Calculated properties

Formula & System & Theory & Remark & Result \\
\hline
free-standing (112) slab of tetragonal (P42/nmc) Hf₀.₅Zr₀.₅O₂ with 8 cation layers & orientation given in the axes of a 3.6 × 3.6 × 5.2 Å cell, Hf planes alternating with Zr planes, 3 NH₃ per surface, in-plane cell area 37 Å² & one-shot HSE06 on r2SCAN+rVV10 orbitals and geometries & not checked against measurements; it may have no barrier to the lower form; only metastable & E_surf (mean of both faces, relative to the crystal and free NH3 at 0 K) 0.47 J/m²; total energy referenced to the bulk monoclinic (P21/c) crystal and isolated NH₃ molecules at T = 0 K 260.5 meV per cation \\
a free-standing (101) film of 5 cation layers cut from tetragonal (P42/nmc) HfO2 & indexed on a 3.6 × 3.6 × 5.2 Å cell, 2×1 cell, bare & PBEsol on r2SCAN+rVV10 geometries & not checked against measurements & E_surf (mean of both faces) 1.24 J/m²; energy with respect to the bulk monoclinic (P21/c) phase 481.0 meV per cation; E(parent bulk) − E(monoclinic P21/c bulk) 134.8 meV per cation; magnitude of the vacuum-level step across the film 0.00 eV \\
polar o-phase (Pca21) ZrO₂ (010) film with 6 layers of metal ions and vacuum on both sides & polar axis along c, each face with 1 extra O in peroxide form per 27 Å² surface cell & r2SCAN+rVV10 & not checked against measurements & E_surf (mean of both faces, relative to the crystal and free O2 at 0 K) 2.11 J/m²; total energy referenced to the bulk monoclinic (P21/c) crystal and isolated O₂ molecules at T = 0 K 624.4 meV per cation; E(parent bulk) − E(monoclinic P21/c bulk) 34.8 meV per cation; adsorption energy per O atom as peroxide, relative to the bare film and O₂ (negative if favorable) 0.035 eV; magnitude of the vacuum-level step across the film 0.00 eV; change in ionization potential relative to the bare film (from the bulk VBM, averaged over both surfaces) 0.03 eV \\